At the DFT-r2SCAN level, Na3RuO4 (space group No. 13) shows a density of 4.20 g/cm³ and a cohesive energy of 4.21 eV/atom.